First-principles data

r2SCAN gives MgMnBi2S4Br2 [C2/m] (remark: not the ground state) a volume of 23.9 A^3/atom. r2SCAN gives Mg6CrS8 [Fm-3m] a cell parameter a of 10.32 Å.